## wurtzite GaN [P63mc], Mn on Ga's site next to S on N's site, charge +1, spin 2, about Cs symmetry, nucleus: N with 4 Ga at 1.96 to 1.98 Å, 2.75 Å from the atom with the most spin
PBEsol on HSE06 geometries results
isotropic ¹⁴N hfcc: 4.40 MHz
axial part b of the ¹⁴N hyperfine interaction (A∥ = a$_{iso}$ + 2b): 0.50 MHz
e²Qq/h (¹⁴N): 0.22 MHz
net unpaired spin inside the atomic Voronoi polyhedron: 0.030 electrons

## TaI$_5$* → TaI$_4$* + I* step on TaSi$_2$(10-12) with Si termination and 6.5 I per nm² preadsorbed, 1.53 nm² surface supercell
optB88-vdW//rev-vdW-DF2 results
remark: the same calculation in rev-vdW-DF2 missed its lab check on clean surfaces' barriers; the surface itself rearranges; an adsorbed state may be short-lived; it may split as it lands; the search may have missed a lower arrangement of the layer; the barrier may be too low, as DFT didn't follow the whole path
forward activation barrier from the adsorbed reactant: 1.21 eV

## the reaction Ru(PhEt)(chd)* → Ru(cyclo[CH2CHCHCHCHCH])(PhEt)* + H* on Ru(10-15) precovered with 5.9 NH per nm², 1.69 nm² cell, PhEt: ethylbenzene, chd: 1,3-cyclohexadiene
harmonic transition-state theory on r²SCAN+rVV10//rev-vdW-DF2 results
remark: the same calculation in rev-vdW-DF2 missed its lab check on clean surfaces' barriers; a bond is so stretched that an adsorbate may be little more than its pieces; the layer rearranges into a higher form than its reference, and a lower one may exist; an adsorbate's ring lies on the surface, and has nearly left its metal; it may split as it lands; the barrier may be far too high, as the path may not begin at the reactant's lowest pose; the search may have missed a lower arrangement of the layer; the barrier may be too low, as DFT didn't follow the whole path; may be too fast, as any rise to the separated fragments isn't counted
log₁₀ of the forward rate constant k$_f$ (s⁻¹) at 200 °C: 7.0
log₁₀ of the forward rate constant k$_f$ (s⁻¹) at 300 °C: 8.1
log₁₀ of the forward rate constant k$_f$ (s⁻¹) at 400 °C: 8.8

## bare diamond(100), with symmetric dimers (2×1), surface C atom (bonded to H and 3 C; 0.1 Å above the adsorbate-free surface's top heavy atom) beside reacted EtSH (split into C2H5S (on C) and H (on C)), areal coverage of 0.99 per square nanometer
r²SCAN ΔSCF on r²SCAN+rVV10 geometries results
remark: its lab check passed, but had no case like this; other products may be lower
C 1s binding energy (referenced to the vacuum level of the adsorbate-free surface, calibrated to one measured line): 290.45 eV
C 1s chemical shift referenced to the substrate's own C 1s line: -0.50 eV
C 1s initial-state shift vs. the substrate line: -0.60 eV
final-state (screening) contribution to the C 1s binding energy shift from the substrate line: 0.10 eV

## added nitrogen atom in amorphous W$_2$C, average over simulation cells, zero-point energy not included
RPBE on rescaled r²SCAN geometries results
remark: not checked against measurements; a most stable site has a host atom moved to another place, and a lower one may have been missed; a learned potential made the glass
ΔE$_{sol}$ per atom from N$_2$(g) at the lowest-energy site: -0.67 eV

## wurtzite ZnO:Y with 4.17% cation-site substitution and 2.08% of cation sites vacant for charge compensation, single-domain, fully relaxed Zn$_{45}$Y$_2$O$_{48}$ supercell, one special quasi-random structure
r²SCAN+rVV10 results
remark: not checked against measurements
elastic tensor component C$_{11}$: 190 GPa
elastic tensor component C$_{12}$: 119 GPa
elastic tensor component C$_{13}$: 106 GPa
elastic tensor component C$_{33}$: 209 GPa
elastic tensor component C$_{44}$: 35 GPa

## gallium zinc oxide (amorphous, 1 Ga per 5 Zn), Zn atom (neighbours O at 1.94, 1.98 and 2.03 Å; H at 1.68 Å; nearest metal Zn at 2.90 Å; 1.68 Å from the defect) at an O vacancy holding two H (charge 0; as two H on metals; the missing O was bonded to 4 Zn; nearest metals Zn at 2.0 Å, Zn at 2.1 Å, Zn at 2.4 Å, Zn at 2.8 Å and Zn at 2.9 Å)
LAK on r²SCAN geometries results
remark: such values missed their lab check; a learned potential made the glass; includes a lasting rearrangement of the glass
⁶⁷Zn quadrupole coupling constant (C_Q): -16.5 MHz
EFG asymmetry parameter η: 0.35

## gaseous Sr(O2CH)2, name: bis(formato)strontium
binary-encounter-Bethe (BEB) theory on Hartree-Fock orbitals with an ωB97M-V threshold results
remark: this method missed its lab check
maximum total electron-impact ionization cross section: 11.5 Å²

## thermal ALD of IrSi on Si-terminated IrSi(011) (axes b < a < c) from Ir(EtCp)(cod), then SiH2Cl2, doses: 10 Pa for 2 s then 100 Pa for 10 s, with 5 s purges, cod: 1,5-cyclooctadiene
a mean-field microkinetic model on RPBE//rev-vdW-DF2 (worse than guessing on published processes) results
remark: this model missed its lab check; growth from the precursor alone may be false; the model has no sink for the precursor's carbon, so any that stays limits growth; some by-products' volatility is assumed; no growth of IrSi; that may be false, as this functional puts deposition too far uphill
net Ir atom uptake per ALD cycle at 400 °C: 0.00 atoms/nm²
net Si atom uptake per ALD cycle at 400 °C: 0.00 atoms/nm²

## unsupported (111) nanosheet comprising 6 cationic layers of orthorhombic Pca21-Hf$_{0.5}$Zr$_{0.5}$O$_2$, polar axis c, Hf and Zr in alternate planes, with 1 × (OH⁻ added on the positive face and H⁺ added on the negative face), doped with 2 N for O and 1 O vacancy per 45 Å² cell, dopants in the outermost cation layer at the polarization's positive face
r²SCAN on r²SCAN+rVV10 geometries results
remark: not checked against measurements; includes a lasting rearrangement of the host; sensitive to the arrangement of H
dopant-induced shift in the vacuum-level step ΔE$_{vac}$ (P+ surface minus P− surface): -0.30 eV

## niobium nitride [P-6m2, no. 187], vacancy-mediated migration of Ir, substitutional on the N site, paired with V_N
RPBE on r²SCAN geometries results
remark: not checked against measurements
binding energy of the solute–vacancy pair (positive values mean binding): 1.08 eV

## amorphous In-Ga-Zn oxide (In:Ga:Zn = 1:1:4), H atom (of a hydroxyl; nearest O at 0.968 and 2.73 Å; its O has Zn at 2.05 Å (which has 4 O), Zn at 2.08 Å (4 O), In at 2.48 Å (5 O)) at an O vacancy holding two H (charge +2; as one H on metal and a hydroxyl; the missing O was bonded to 1 In, 1 Ga and 2 Zn; nearest metals Ga at 1.9 Å, Zn at 2.0 Å, In at 2.6 Å, Ga at 3.3 Å and Zn at 3.5 Å)
r2SCAN results
remark: such values missed their lab check, which had only other elements; a learned potential made the glass; the structure isn't a minimum in HSE06
²H QCC (C_Q): 0.301 MHz
EFG asymmetry parameter η: 0.04

## C-type yttrium oxide, F dopant on an O site ($\mathrm{F_{O}}$), total magnetic moment 1 μB for q = 0 and 0 μB for q = -1, metastable configuration at q = 0
r2SCAN results
remark: it has rearranged away from the named sites; the host also self-traps holes; such energies were too low in their lab check
E$_{em}$^vert (h⁺ capture, initial q = -1): 3.18 eV

## amorphous In-Ga-Zn oxide (In:Ga:Zn = 1:1:2), In atom (neighbours O at 2.07, 2.12, 2.15, 2.22, 2.26 and 2.52 Å; nearest metal Zn at 3.12 Å), defect-free, quenched sample 8
LAK ΔSCF on r²SCAN geometries results
remark: not checked against measurements; a learned potential made the glass
ΔBE(In 3d) relative to the In mean in the defect-free film: -0.05 eV

## indium phosphide [F-43m, no. 216], interstitial Li atom at a coherent twin interface on the (111) plane, rotational twin, q = +1, referenced to its lowest-energy bulk site on the polar fault's low-energy side
r²SCAN (VASP) results
remark: not checked against measurements; uncertain by about 0.005 eV from the potential step across the fault
site energy at 0.4 Å from the fault center toward the cation face, next to 3 P: 0.196 eV
relative defect energy ΔE at a site neighbouring 4 P, 3.0 Å from the fault mid-plane on the anion-face side: 0.006 eV
site energy at 3.0 Å from the fault center toward the cation face, next to 4 In and 6 P: 0.507 eV
E$_{site}$ (3.8 Å from the fault midplane toward the anion face, neighbors: 4 In + 6 P): 0.523 eV
site energy at 3.9 Å from the fault center toward the cation face, next to 4 P: -0.004 eV
site energy at 6.4 Å from the fault center toward the cation face, next to 4 In and 6 P: 0.516 eV

## one Ga atom on free-standing monolayer 1H-WSe2 with a vacancy of one W and three of its Se neighbours (cut from the upper face), where it lands from below
r²SCAN+rVV10 results
remark: this method missed its lab check
height above the mid-plane of the sheet: -2.69 Å

## H elimination from adsorbed SiH$_3$CH$_3$ to adsorbed SiH$_2$CH$_3$ on Si-terminated RhSi(011) (MnP-type, lattice axes b < a < c) carrying 20.2 Rh/nm², 1.58 nm² surface supercell
r²SCAN+rVV10//rev-vdW-DF2 results
remark: the same calculation in rev-vdW-DF2 missed its lab check on clean surfaces' barriers; the saddle has no imaginary mode on a rigid slab; the saddle is mainly another motion than the bond's breaking; further bonds break past the saddle; it binds differently on the clean surface
transition-state energy relative to that on the clean surface, both referenced to the gas phase: -0.96 eV

## sapphire (alumina), Y–O complex ($\mathrm{Y_{Al}}$–$\mathrm{O_{i}}$), charge -1, spin 1/2, about C1 symmetry, nucleus: Al with 6 O at 1.84 to 2.04 Å, 1.9 Å from the atom with the most spin
HSE06 results
remark: this charge is never the stable one
e²qQ/h of ²⁷Al: 5.20 MHz
EFG asymmetry parameter η: 0.87
net unpaired spin inside the atomic Voronoi polyhedron: -0.005 electrons
N$_s$↑ − N$_s$↓ in the atom's PAW sphere: -0.001 electrons
p contribution to the site's PAW-sphere spin magnetisation: -0.003 electrons
d-projected spin magnetization within the atom's PAW sphere: -0.001 electrons

## amorphous In-Ga-Zn oxide (In:Ga:Zn = 1:3:6), O atom (bonded to 2 In and 2 Zn; 3.80 Å from the defect) at an O vacancy holding one H (charge -1; as H on metal; the missing O was bonded to 3 In and 1 Zn; nearest metals In at 2.1 Å, Zn at 2.3 Å, In at 2.4 Å, In at 2.4 Å and In at 3.1 Å)
HSE06 on r²SCAN geometries results
remark: such values missed their lab check; a learned potential made the glass; it may ionize in a larger cell; metals trap two of the electrons, and in HSE06 such forms are almost never as stable as charge +1
C_Q (e²qQ/h) of ¹⁷O: -1.34 MHz

## Bi diffusion along the coincidence interface of Cu(111) with Ti-terminated TiN(111), matched at 4:3 surface cells, rotated by 30°, TiN strained by -2.4% and -2.4%
r2SCAN results
remark: this method missed its lab check; an idealized interface
segregation energy from the Cu lattice interior, most stable bulk site as reference (negative = stable segregation): -0.40 eV

## outward migration of fluorine at the Si/Ti-terminated (0001) surface of Ti$_5$Si$_3$, F adlayer at 10.4 at./nm² (5 at./cell), only the most weakly held atom starting below the surface, from its energetically preferred site within a depth of 2.15 Å to its preferred surface site
BEEF-vdW + harmonic transition-state theory on rescaled rev-vdW-DF2 geometries and vibrations results
remark: not checked against measurements
decadic logarithm of the 200 °C rate coefficient in s⁻¹: -10.8
decadic logarithm of the 300 °C rate coefficient in s⁻¹: -6.7
decadic logarithm of the 400 °C rate coefficient in s⁻¹: -3.8

## hydroxylated α-quartz SiO$_2$(0001) (9.7 geminal OH/nm²), Si atom (bonded to 2 H, and to O of the surface) of intact adsorbed SiH2, areal coverage of 0.70 per square nanometer
r²SCAN ΔSCF on r²SCAN+rVV10 geometries results
remark: not checked against measurements
shift in Si 2p3/2 core ionisation energy relative to silicon attached to 2 H in SiH$_2$ gas: -2.59 eV
initial-state part of BE(Si 2p3/2) − BE(2p3/2 of Si bonded to 2 H in SiH$_2$ gas): -0.96 eV
screening contribution to the Si 2p3/2 binding energy shift with respect to Si bound to 2 H atoms in gaseous SiH$_2$: -1.63 eV

## oxygen vacancy with incorporated sulfur near the interface between amorphous SiO$_2$ and the amorphous InGaZnO$_4$ beneath it, 1.3 Å into the a-InGaZnO$_4$ from interface 1
TASK results
remark: one site in one model; a metastable level in HSE06; includes a wider rearrangement of the stack; an unsure charge correction; the same calculation in HSE06 missed its lab check
E$_t$ − E$_v$ (+4/+3), a-InGaZnO$_4$: 1.43 eV

## interstitial F in amorphous Ga-Zn oxide (Ga:Zn = 1:1), at a site where it rests at charge -1 as a fluoride ion, with F bonded to Ga at 1.85 Å, Zn at 2.06 Å, Fermi level at the conduction band minimum, against ½F2
r2SCAN results
remark: a learned potential made the glass; not checked against measurements; one site in one model
formation energy in charge state -1: -3.50 eV